Within PBEsol, a neutral O vacancy in CaGd2O4 [Fd-3m, no. 227] (supercell size: 28 atoms) is found to have a net spin magnetization integrated over the cell of 56 μB and a highest spin magnetic moment among all atomic sites of 6.851 μB.

Within PBEsol, a neutral O interstitial defect in Pd3Se8 [R-3, no. 148] (supercell size: 44 atoms) is found to have a N(E) within ~0.4 eV of EF of 0.486 states/eV per atom.

The (110) surface of CoNiCuAl [F-43m] (7.9 Å film) was studied in PBEsol, where its surface energy per unit area equals 2.2 J/m2.

Within HSE06, the (100) surface plane of NiCu3 [I4/mmm, no. 139] (film thickness 3.6 Å) (remark: doubtful: it includes the strain energy of another functional's geometry) is found to have a surface energy per unit area of 1.6 J/m2.

A 2D slab of Ge2Bi2Se5 was studied in SCAN, where its electron affinity (EA) equals 4.8 eV.

The (0001) surface plane of Rh2Pt [P-3m1, no. 164] (film thickness 19.9 Å) was studied in r2SCAN+SOC, where its vacuum work function equals 5.2 eV.

Within HSE06, Ti substituting for V (site 2 of 4) in Nb3V8Al [P3m1] (1 in 24) (remark: doubtful: the cell isn't fully relaxed) is found to have a N(E) within ~0.4 eV of EF of 0.800 states/eV per atom.

The (110) surface plane of TaNbCrFe [P4mm, no. 99] (film thickness 8.6 Å) was studied in r2SCAN, where its net magnetization equals 0.5 μB per atom.

Within HSE06, a Sn substitutional on Bi in CaScBi2 [R-3m, no. 166] (substitution level 1/14) is found to have a ΔE_sub of 0.0 eV.

Within PET-MAD-S 1.6 (machine-learned potential), the (110) surface plane of Ba4Sr3Ca2 [C2/m, no. 12] (film thickness 12.5 Å) is found to have a surface energy per unit area of 0.4 J/m2.

A neutral Si-on-vanadium antisite defect (site 1 of 5) in V12NiSi3 [Pmmm, no. 47] (supercell size: 32 atoms) was studied in LDA, where its N(E) within ~0.4 eV of EF equals 1.063 states/eV per atom.

La2ScRh4Ge3 [C222, no. 21] was studied in HSE12s, where its N(E) within ~0.4 eV of EF equals 0.447 states/eV per atom.

The (0001) surface plane of PdAu3 [P63/mmc, no. 194] (film thickness 9.4 Å) was studied in PBEsol, where its theoretical VBM–CBM gap equals 0.0 eV.

Within PBEsol, the (11-20) surface plane of MnCu3Al6 [P3m1, no. 156] (film thickness 6.1 Å) (remark: doubtful) is found to have a N(E) within ~0.2 eV of EF of 0.488 states/eV per atom and a spin polarization near EF of -33.81 %.

Within PBEsol+D3(BJ), the (001) surface of CsAgSe4 [P212121] (13.9 Å film) is found to have an ionization energy of 3.8 eV.

Within PET-OMAD-S (machine-learned potential), Sr3InAlSi2 [Imm2, no. 44] is found to have a volume per atom of 28 Å³ per atom.

Within MS1, the (110) surface plane of YScZnIn [F-43m, no. 216] (film thickness 5.0 Å) is found to have a vacuum work function of 3.4 eV.

The (100) surface plane of NbPd [C2/m, no. 12] (film thickness 18.1 Å) was studied in HSE06, where its vacuum work function equals 4.2 eV.

The (11-20) surface plane of Ni2CuAl4 [R-3m, no. 166] (film thickness 6.1 Å) was studied in rMS-RPBEl, where its vacuum work function equals 4.6 eV.

Within PBEsol+DMFT, Mn8Co10NiPd [I4/mmm] is found to have a highest long-lived on-site d-electron moment in the paramagnetic (PM) phase of 3.101 μB and a max. instantaneous d moment of 3.368 μB.

Sc5RhPd4 [P4/mmm] was studied in r2SCAN, where its N(E) within ~0.4 eV of EF equals 0.626 states/eV per atom.

Within r2SCAN, a Bi substitutional on Mg (4-fold site) in magnesium orthosilicate [Cmc21, no. 36] (substitution level 1/20) is found to have a ΔE_sub of 8.0 eV.

Within SevenNet-0 (machine-learned potential), Rb2CaZn2SeS3 [Cm, no. 8] is found to have a bulk modulus B0 of 27 GPa.

Within HSE06, a neutral S vacancy (site 3 of 3) in La3CoGaS7 [P63] (24-atom cell) is found to have a max. displacement of host atoms of 0.511 Å.

Within r2SCAN-L, post-perovskite CaRhO3 is found to have a theoretical VBM–CBM gap of 0.0 eV.

A neutral Se-on-Te antisite defect (site 2 of 3) in ordered FeTe1.5Se0.5 [Pm, no. 6] (pure-element reservoirs, 24-atom supercell) was studied in HSE06, where its defect formation energy equals -0.3 eV.

Within LAK, a neutral Te-on-Tl antisite defect (8-fold site) in AgTl3Te2 [P21/c, no. 14] (supercell size: 24 atoms) is found to have a theoretical largest eigenvalue gap in the neighborhood of the Fermi level of 0.850 eV and a theoretical occupied-unoccupied gap of 0.000 eV.

An In substitutional on Ga in Zr2GaC [R3m, no. 160] (substitution level 1/7) was studied in HSE06, where its ΔE_sub equals 0.2 eV.

Zn4RuO6 [R-3c, no. 167] was studied in optB88-vdW (remark: doubtful), where its N(E) within ~0.4 eV of EF equals 0.310 states/eV per atom.

The (10-10) surface plane of PdNiGe [P-62m, no. 189] (film thickness 10.8 Å) was studied in HSE06, where its N(E) within ~0.2 eV of EF equals 0.261 states/eV per atom.

A Si substitutional on Ga (8-fold site) in MgNi4Ga3 [R-3m, no. 166] (substitution level 1/12) was studied in r2SCAN+SOC, where its N(E) within ~0.4 eV of EF equals 0.442 states/eV per atom.

GaMg3 [Pm-3m, no. 221] was studied in LDA, where its N(E) within ~0.4 eV of EF equals 0.427 states/eV per atom.